Computed values

r2SCAN meta-GGA gives tetragonal BaLa8Co4 [No. 87] an absorption of a small sphere in water (400 to 700 nm) of 16 μm²/μm³ and an absorption of a small sphere in water (700 to 1350 nm) of 5.1 μm²/μm³.
r²SCAN+rVV10 gives rhombohedral CaIn4SnS8 [No. 160] an absorption of a small sphere in water (400 to 700 nm) of 3.3 μm²/μm³ and an absorption of a small sphere in water (700 to 1350 nm) of 1.6 μm²/μm³.
r2SCAN meta-GGA gives Pd7InSn2 [I4/mmm] an absorption of a small sphere in water (400 to 700 nm) of 21 μm²/μm³ and an absorption of a small sphere in water (700 to 1350 nm) of 4.9 μm²/μm³.
r2SCAN meta-GGA gives tetragonal BaPdCuSn2 [No. 129] an absorption of a small sphere in water (400 to 700 nm) of 30 μm²/μm³ and an absorption of a small sphere in water (700 to 1350 nm) of 5.8 μm²/μm³.
r2SCAN meta-GGA gives Pt4Sn [I4/m] an absorption of a small sphere in water (400 to 700 nm) of 18 μm²/μm³ and an absorption of a small sphere in water (700 to 1350 nm) of 4.7 μm²/μm³.
r2SCAN meta-GGA predicts that orthorhombic Zr6Co2Ru [No. 71] has an absorption of a small sphere in water (400 to 700 nm) of 11 μm²/μm³ and an absorption of a small sphere in water (700 to 1350 nm) of 3.6 μm²/μm³.
r²SCAN+rVV10 gives orthorhombic GeTe2 [No. 72] an absorption of a small sphere in water (400 to 700 nm) of 10 μm²/μm³ and an absorption of a small sphere in water (700 to 1350 nm) of 3.5 μm²/μm³.
r2SCAN meta-GGA gives tetragonal Sr2Ag4InSn3 [No. 115] an absorption of a small sphere in water (400 to 700 nm) of 27 μm²/μm³ and an absorption of a small sphere in water (700 to 1350 nm) of 5.6 μm²/μm³.
r2SCAN meta-GGA gives cubic NiIn4 [No. 229] an absorption of a small sphere in water (400 to 700 nm) of 15 μm²/μm³ and an absorption of a small sphere in water (700 to 1350 nm) of 3.0 μm²/μm³.
r2SCAN meta-GGA gives Sc4Pt2Cu3 [P-3m1] an absorption of a small sphere in water (400 to 700 nm) of 25 μm²/μm³ and an absorption of a small sphere in water (700 to 1350 nm) of 4.9 μm²/μm³.
r2SCAN meta-GGA predicts that tetragonal Zr2MnFe [No. 123] has an absorption of a small sphere in water (400 to 700 nm) of 15 μm²/μm³ and an absorption of a small sphere in water (700 to 1350 nm) of 7.1 μm²/μm³.
r2SCAN meta-GGA predicts that CoRhCuGe [F-43m] has an absorption of a small sphere in water (400 to 700 nm) of 22 μm²/μm³ and an absorption of a small sphere in water (700 to 1350 nm) of 5.0 μm²/μm³.
r2SCAN meta-GGA gives tetragonal La2Rh4InGa3 [No. 115] an absorption of a small sphere in water (400 to 700 nm) of 17 μm²/μm³ and an absorption of a small sphere in water (700 to 1350 nm) of 5.2 μm²/μm³.
r2SCAN meta-GGA predicts that Hf2AuIn [P4/mmm] has an absorption of a small sphere in water (400 to 700 nm) of 18 μm²/μm³ and an absorption of a small sphere in water (700 to 1350 nm) of 5.6 μm²/μm³.
r2SCAN meta-GGA predicts that BaAg5In2 [Immm] has an absorption of a small sphere in water (400 to 700 nm) of 30 μm²/μm³ and an absorption of a small sphere in water (700 to 1350 nm) of 3.8 μm²/μm³.
r2SCAN meta-GGA gives orthorhombic LaIr2Al10 [No. 63] an absorption of a small sphere in water (400 to 700 nm) of 11 μm²/μm³ and an absorption of a small sphere in water (700 to 1350 nm) of 3.6 μm²/μm³.
r2SCAN meta-GGA gives hexagonal Zr6MnTe2 [No. 189] an absorption of a small sphere in water (400 to 700 nm) of 14 μm²/μm³ and an absorption of a small sphere in water (700 to 1350 nm) of 4.4 μm²/μm³.
r2SCAN meta-GGA gives hexagonal Nb2V3Ge [No. 194] an absorption of a small sphere in water (400 to 700 nm) of 12 μm²/μm³ and an absorption of a small sphere in water (700 to 1350 nm) of 3.8 μm²/μm³.
r²SCAN+rVV10 gives hexagonal La3Se5 [No. 193] an absorption of a small sphere in water (400 to 700 nm) of 3.6 μm²/μm³ and an absorption of a small sphere in water (700 to 1350 nm) of 8.8 μm²/μm³.
r2SCAN meta-GGA predicts that tetragonal PdAg4Au5 [No. 123] has an absorption of a small sphere in water (400 to 700 nm) of 31 μm²/μm³ and an absorption of a small sphere in water (700 to 1350 nm) of 2.3 μm²/μm³.
r2SCAN meta-GGA gives tetragonal Ca2IrZn3Ge4 [No. 115] an absorption of a small sphere in water (400 to 700 nm) of 18 μm²/μm³ and an absorption of a small sphere in water (700 to 1350 nm) of 5.0 μm²/μm³.
r2SCAN meta-GGA predicts that La2RhZn3Ge4 [P-4m2] has an absorption of a small sphere in water (400 to 700 nm) of 16 μm²/μm³ and an absorption of a small sphere in water (700 to 1350 nm) of 4.5 μm²/μm³.
r2SCAN meta-GGA gives orthorhombic Ti2Zn5Ge [No. 55] an absorption of a small sphere in water (400 to 700 nm) of 14 μm²/μm³ and an absorption of a small sphere in water (700 to 1350 nm) of 6.2 μm²/μm³.
r2SCAN meta-GGA gives tetragonal La2Ir4PdGe3 [No. 115] an absorption of a small sphere in water (400 to 700 nm) of 15 μm²/μm³ and an absorption of a small sphere in water (700 to 1350 nm) of 4.4 μm²/μm³.